Formula; Symmetry; Method; Magnetization M [Bohr magnetons per atom]
Ag₃AsS₄; Pmn2₁, No. 31; r²SCANh; 0.00